InGaZnO4 quenched into the amorphous state at 3 K ps⁻¹, 12 O atoms (those within 4 Å of the defect) at an O vacancy (charge 0; the missing O was bonded to 3 Ga; nearest metals Ga at 1.7 Å, Ga at 1.9 Å, Ga at 2.4 Å, Ga at 2.8 Å and Zn at 3.3 Å); r²SCAN (remark: not checked against measurements; a learned potential made the glass); mean initial-state O 1s core-level shift (CLS) in binding energy vs. the same atoms without the defect: 0.02 eV